According to DFT-HSE06, Zn$_2$Si$_2$P$_3$Sb [C2, no. 5] (using the Zn$_2$Si$_2$As$_3$Sb cell parameters) has a calculated band gap of 1.60 eV.